Computed values

[r2SCAN+rVV10] α-cristobalite SiO2(101) with 4.9 single silanols per nm², band of the rock of CH3 bonded to N (the highest in wavenumber of 3 such; 3 modes per cell) at the reacting site after the step O-H* + Mo(NMe2)4 → O-Mo(NMe2)3* + HNMe2, 1.6 nm² cell (remark: the product may have lower forms): share of the named motion in the band = 68 %
[r2SCAN+rVV10] H/Si(001)-(2×1) (fully covered apart from the reacting sites), band of the wag of GeH2 bonded to two Ge (mixed with the bend of SiH bonded to Ge and two Si; one mode per cell) at the reacting site after the step Ge2H6(g) → Ge2H5* + H* (at the two atoms of one dimer (bare Si and bare Ge)), A_cell = 2.4 nm² (remark: the product may have lower forms): share of the named motion in the band = 59 %
[r2SCAN+rVV10] (10-10) face of beta-Si3N4 carrying 4.5 NH2 sites and 4.5 NH sites per nm², band of the twist of NH2 bonded to Hf and Si (mixed with the wag of NH2 bonded to Hf and Si; rock of CH3 bonded to N; one mode per cell) at the reacting site after the step N-H* + Hf(NMe2)4 → N-Hf(NMe2)3* + HNMe2, A_cell = 1.3 nm² (remark: the product may have lower forms): share of the named motion in the band = 45 %